First-principles data

Formula	Symmetry	System	Method	Result
Cu3ScS3	R-3	-	r²SCAN	total magnetic moment per atom 0.00 μB/atom
monoclinic MnV2(PO4)2	P2_1/c, No. 14	-	r2SCAN+U	V/N 11.8 Å³ per atom
FeB-type manganese monoboride	Pnma, No. 62	(210) surface plane	r²SCAN	vacuum work function 4.89 eV
HfGe2O6	P-31m	-	HSE06	calculated smallest direct band-gap energy E_g,dir 6.02 eV
cubic Ta-Ru compound TaRu3	Pm-3m, No. 221	-	r²SCAN	K_0 299 GPa
Zn7Ge(SH)8Cl8	P1	-	r²SCAN	shear modulus μ 6 GPa; Young's modulus 14 GPa
tetragonal ordered Sn0.5Si0.5S2	I-4, No. 82	-	r²SCAN	V/N 25.5 Å³ per atom
Tl(IO3)(SeO4)	P-1	-	r2SCAN+rVV10	K_0 27 GPa
monoclinic AuAl15Ti8O40 (gold aluminum titanium oxide)	Pm, No. 6	-	HSE06	V/N 10.4 Å³ per atom
monoclinic Sc3Zr4N8 (scandium zirconium nitride)	C2/m, No. 12	(221) surface plane	r²SCAN	surface formation energy 1.31 J/m²
BaNiGaO	P4/nmm	(103) surface, no spin	r²SCAN	surface formation energy 0.90 J/m²
rhombohedral Mg-Cu compound MgCu3	R3m, No. 160	(0001) surface plane	r²SCAN	r2SCAN-calculated energy of nondissociative adsorption of CO2 -0.46 eV
monoclinic Li18CaMg2Hf6Zr6N24	C2/m, No. 12	-	r²SCAN	V/N 10.4 Å³ per atom
monoclinic AsP3S6	P2_1/m, No. 11	-	HSE06+D3	calculated smallest direct band-gap energy E_g,dir 3.18 eV; calculated energy gap including spin-orbit interaction 3.04 eV; mass per unit volume 2.47 g/cc; formation energy ΔE_cp relative to the most competing phases 47 meV atom⁻¹
tetragonal BeSn2Si2O7	P-42_1m, No. 113	-	r²SCAN	mass per unit volume 3.76 g/cc; atomization energy per atom 5.67 eV atom⁻¹
Cu19Sn20I	P-3m1	-	r2SCAN+rVV10	V/N 19.2 Å³ per atom